Computed values

BrCl2CsPb (Pmn2_1, orthorhombic) by GGA-PBEsol -> mean electron effective mass 0.76 m_e
InAlO3 (C2/m) by GGA-PBEsol -> mean electron effective mass 0.28 m_e
Ba3NbO9SrTa (P3m1, trigonal) by mBJ -> mean electron effective mass 1.22 m_e
BGaInP3 (P3m1, trigonal) by r²SCAN -> mean electron effective mass 0.17 m_e
Mo2Se3Te (Pmc2_1, orthorhombic) by GGA-PBE (remark: doubtful) -> mean electron effective mass 0.52 m_e
AlGa3Te2Se2 (P3m1) by PBE+D3(BJ) -> mean electron effective mass 0.11 m_e
OSn (Pmn2_1, orthorhombic), sheet, thickness 1 layer by GLLB-SC (remark: doubtful) -> mean electron effective mass 0.66 m_e
GeO, sheet by GGA-PBEsol -> mean electron effective mass 0.64 m_e
In4GaBP3As3 (Cm) by DFT-LDA (remark: doubtful: the gap is so narrow that the bands may be inverted) -> mean electron effective mass 0.04 m_e
SnBiSbTe4 (R3m), sheet, 1 layer by rev-vdW-DF2 -> mean electron effective mass 0.10 m_e
Bi2GeSe2Te2 (R3m, rhombohedral) by rev-vdW-DF2 -> mean electron effective mass 0.14 m_e
SrFI (P4/nmm), sheet, 2 layers by PBE+D3 -> mean electron effective mass 0.36 m_e
Ge5STe4 (Cm) by r²SCAN (remark: doubtful) -> mean electron effective mass 0.09 m_e
Ga2SeS (C2/m) by r2SCAN+D3(BJ) -> mean electron effective mass 0.18 m_e
Al2Ga2InN5 (Cm, monoclinic) by GGA-PBEsol -> mean electron effective mass 0.19 m_e
WMoS2Se2 (Cm), sheet, 3 layers by DFT-LDA (remark: doubtful) -> mean electron effective mass 0.48 m_e
BN (P-6m2, hexagonal), sheet, 2-layer stack by r2SCAN+rVV10 -> mean electron effective mass 0.49 m_e
AsCa3O8P (R3m, rhombohedral) by GGA-PBEsol -> mean electron effective mass 0.50 m_e
BiSSbTe2 (R3m, rhombohedral) by PBE+D3(BJ) -> mean electron effective mass 0.24 m_e
Be2Br3Cl (Cm, monoclinic) by r2SCAN+rVV10 -> mean electron effective mass 0.55 m_e
Br5ClCo2 (Amm2, orthorhombic) by rev-vdW-DF2 -> mean electron effective mass 1.18 m_e
HfK2Li2N4Ti (I-42m, tetragonal) by GGA-PBEsol -> mean electron effective mass 0.75 m_e
InTe (P6_3/mmc, hexagonal) by r2SCAN+D3(BJ) -> mean electron effective mass 0.28 m_e; vs measured: InTe (tetragonal, I4/mcm): electron mass = 0.09 m_e
Cd2MgSTe2 (Imm2, orthorhombic) by LAK -> mean electron effective mass 0.17 m_e